Calculated properties

Within r2SCAN+rVV10, a freestanding (011)-oriented HfO2 thin film 8 cation layers thick, cut from the ferroelectric orthorhombic Pca2_1 phase (c as the polar axis, biaxial strain of +3%, no adsorbates, positive and negative faces defined by the unrelaxed slab's polarization) (remark: not checked against measurements; the film left that phase as it relaxed, and what it became depends on the search) is found to have a (E_slab − N·E_bulk)/(2A), with E_bulk at the same strain as the slab of 1.791 J/m2, an E_rel (ref. bulk m-phase, P21/c, at zero strain) of 664.6 meV per cation and a vacuum level step across the film (positive-polarization side minus negative-polarization side) of 0.00 eV. Within HISS, interstitial Au (Au(i)) in alpha-Al2O3 in R-3c (overall spin moment 1 μB when the defect charge is 0, 0 μB when it is -1) (remark: one charge is never the lowest (negative U); this method missed its lab check) is found to have a (0/-1) thermodynamic transition level above the valence band edge of 6.16 eV and a (0/-1) thermodynamic transition level below the conduction band edge of 3.29 eV. The initial uptake of bis(ethylcyclopentadienyl)ruthenium after the inhibitor acetic acid (100 Pa; a full layer wherever it stays) on TiN(111), with a full layer of O in the places of the next N, and H on one O in three versus methylated amorphous SiO2 (a model of SiOCH), with 2.8 Si-CH3 and 1.4 OH per nm² (10 Pa precursor partial pressure) was studied in transition-state theory on r2SCAN+rVV10 (no better than guessing on published processes) (remark: this method missed its lab check on sticking probabilities; first steps on ideal surfaces, not a film's selectivity; one patch of a glass that a learned potential made; the limits are for a further step that takes 1 s or no time; the slab may have a lower form; this approach missed its lab check on selectivity; uptake on oxidised TiN is rough), where its lower bound of log10 of the oxidized-TiN-to-SiOCH uptake-rate ratio at 150 °C equals 12.7 and its upper limit of log10 of the uptake rate on oxidised TiN over that on SiOCH at 150 °C equals 29.3. Within CCSD(T)//ωB97X-D3(BJ), the gas-phase dissociation SeCl(NMe2) → SeCl + NMe2 (remark: not checked against measurements) is found to have a BDE at 0 K of 2.40 eV.